First-principles data

RuAl (space group Pm-3m), Br trapped at a vacancy of Al, 8 Ru and 6 Al around the bromine atom | r²SCAN (remark: not checked against measurements; the small cell strains the interstitial, raising its energy; the lone vacancy reconstructs, with one Ru atom moved from its own site to a site of Al) | interstitial Br–vacancy binding energy without zero-point correction (positive = attractive) 6.50 eV | E_bind(Br_i–vacancy) incl. ZPE (attraction positive) 6.52 eV
RhSi (space group Pnma), Br trapped at a vacancy of Rh, 6 Si and 1 Rh around the bromine atom | r²SCAN (remark: not checked against measurements; the lowest interstitial has a host atom off its site, which may take a high barrier to reach; the small cell strains the interstitial, raising its energy) | interstitial Br–vacancy binding energy without zero-point correction (positive = attractive) 3.38 eV | E_bind(Br_i–vacancy) incl. ZPE (attraction positive) 3.37 eV
MoN (space group Pnma), Br trapped at a vacancy of Mo, Br coordinated by 5 Mo and 6 N, host N displaced from the lattice sites | PBEsol on rescaled r2SCAN geometries (remark: not checked against measurements; the small cell strains the interstitial, raising its energy; the small cell strains the trapped impurity, raising its energy) | interstitial Br–vacancy binding energy without zero-point correction (positive = attractive) 2.62 eV | trapping energy of interstitial bromine at the vacancy (positive if trapping is favourable, including r2SCAN zero-point energy) 2.63 eV